DFT results

r²SCAN+D3(BJ) gives Li substituting for V (4-fold site) in beta-V2O5 in P21/m (1 in 8) a lattice constant a of 6.305 Å, a lattice constant b of 3.565 Å, a lattice constant c of 7.047 Å, a mean distance from the doped site to its 4 nearest neighbours of 1.965 Å and a change in volume per atom of 0.857 %.

r²SCAN gives Zn on the Au site in Ti6PtAu in #200 (substitution level 1/4) a lattice constant a of 5.048 Å, a mean distance from the doped site to its 12 nearest neighbours of 2.829 Å and a change in volume per atom of -0.268 %.

r²SCAN predicts that Bi substituting for Sn in ZnAl2SnN4 in Pm (1 in 4) has a lattice constant a of 5.347 Å, a lattice constant b of 3.247 Å, a lattice constant c of 5.581 Å, a mean distance from the doped site to its 4 nearest neighbours of 2.206 Å and a change in volume per atom of 1.621 %.

r²SCAN gives Nb on the vanadium site (next to 4 Al, 1 Mn and 9 V) in V4MnAl in #123 (substitution level 1/16) a lattice constant a of 2.987 Å, a lattice constant c of 8.906 Å, a mean distance from the doped site to its 14 nearest neighbours of 2.818 Å and a change in volume per atom of 1.681 %.

r²SCAN+D3(BJ) gives Ti2WMoS8 in #44 a lattice constant a of 3.241 Å, a lattice constant b of 24.38 Å and a lattice constant c of 5.615 Å.

r²SCAN gives Si on the Al site in Ga2AlNP2 in #119 (substitution level 1/5) a lattice constant a of 3.635 Å, a lattice constant c of 15.40 Å, a mean distance from the doped site to its 4 nearest neighbours of 2.240 Å and a change in volume per atom of -0.414 %.

r²SCAN predicts that HfSnO4 in #31 has a lattice constant a of 3.204 Å, a lattice constant b of 9.588 Å and a lattice constant c of 4.797 Å.

r²SCAN predicts that Zn4SSe2Te in #160 has a lattice constant a of 4.042 Å and a lattice constant c of 39.57 Å.

r²SCAN gives As substituting for Sn in AuAgSn4 in C2/m (1 in 16) a lattice constant a of 6.847 Å, a lattice constant b of 6.646 Å, a lattice constant c of 6.711 Å, a mean distance from the doped site to its 10 nearest neighbours of 3.214 Å and a change in volume per atom of -0.768 %.

r²SCAN gives RhCoZnAl in #216 a lattice constant a of 5.826 Å, a density of 8.537 g/cm³, a mean distance to the nearest neighbour of 2.523 Å and a shortest distance between two atoms of 2.523 Å.

r²SCAN predicts that Pd6AlSn2 in #189 has a lattice constant a of 7.019 Å, a lattice constant c of 3.435 Å, a density of 10.23 g/cm³, a mean distance to the nearest neighbour of 2.583 Å and a shortest distance between two atoms of 2.480 Å.

GGA-PBEsol gives Ga on the Ge site (site 1 of 3) in MnFe6Ge6 in #191 (doped with 5.56% gallium) a lattice constant a of 4.928 Å, a lattice constant c of 7.906 Å, a mean distance from the doped site to its 6 nearest neighbours of 2.445 Å and a change in volume per atom of 0.149 %.

r²SCAN predicts that Sb substituting for Ta in TaMoN in P4/nmm (1 in 8) has a lattice constant a of 3.116 Å, a lattice constant c of 7.838 Å, a mean distance from the doped site to its 5 nearest neighbours of 2.524 Å and a change in volume per atom of 2.848 %.

r²SCAN gives Ti substituting for V (site 2 of 3) in V5Al in C2/m (1 in 20) a lattice constant a of 4.340 Å, a lattice constant b of 12.41 Å, a lattice constant c of 3.057 Å, a mean distance from the doped site to its 14 nearest neighbours of 2.805 Å and a change in volume per atom of 1.076 %.

r²SCAN gives Cr substituting for Fe in LiFePO4 in Cmcm (1 in 4) a lattice constant a of 5.622 Å, a lattice constant b of 8.225 Å, a lattice constant c of 6.098 Å, a mean distance from the doped site to its 6 nearest neighbours of 2.168 Å and a change in volume per atom of 0.007 %.

GGA-PBEsol predicts that Sn on the Cr site in CrMn2Ni in #225 (substitution level 1/8) (remark: doubtful) has a lattice constant a of 5.699 Å, a mean distance from the doped site to its 8 nearest neighbours of 2.565 Å and a change in volume per atom of 2.971 %.

r²SCAN predicts that Si on the B site in GaBNP in #26 (substitution level 1/8) has a lattice constant a of 3.273 Å, a lattice constant b of 5.812 Å, a lattice constant c of 5.123 Å, a mean distance from the doped site to its 2 nearest neighbours of 1.776 Å and a change in volume per atom of 3.149 %.

r²SCAN gives Pd on the Cu site in CuHf2Bi3 in #115 (substitution level 1/4) a lattice constant a of 4.035 Å, a lattice constant c of 8.710 Å, a mean distance from the doped site to its 8 nearest neighbours of 2.955 Å and a change in volume per atom of 0.391 %.

r²SCAN+rVV10 gives Sn on the W site in 2H-WTe2 (substitution level 1/8) a lattice constant a of 3.533 Å, a lattice constant c of 14.71 Å, a mean distance from the doped site to its 6 nearest neighbours of 2.987 Å and a change in volume per atom of 4.902 %.

GGA-PBEsol predicts that Cu substituting for Si in Ni2SiO4 in Fd-3m (1 in 4) has a lattice constant a of 8.041 Å, a mean distance from the doped site to its 4 nearest neighbours of 1.930 Å and a change in volume per atom of 0.799 %.

r²SCAN gives La5Cu4P4O4Cl2 in #139 a lattice constant a of 4.063 Å and a lattice constant c of 40.90 Å.

r²SCAN predicts that Ta on the Sr site in SrCa2Pt9 in #166 (substitution level 1/4) has a lattice constant a of 5.409 Å, a lattice constant c of 26.41 Å, a mean distance from the doped site to its 20 nearest neighbours of 3.435 Å and a change in volume per atom of 0.000 %.

r²SCAN predicts that P on the Ge site in ordered Ge0.125Si0.875 in #31 (substitution level 1/4) has a lattice constant a of 3.868 Å, a lattice constant b of 15.40 Å, a lattice constant c of 5.413 Å, a mean distance from the doped site to its 4 nearest neighbours of 2.330 Å and a change in volume per atom of -1.171 %.

GGA-PBEsol gives Fe5Sn in #10 a lattice constant a of 4.012 Å, a lattice constant b of 3.116 Å, a lattice constant c of 6.288 Å, a density of 8.864 g/cm³, a mean distance to the nearest neighbour of 2.460 Å and a mean distance from Sn to its 14 nearest neighbours of 2.729 Å.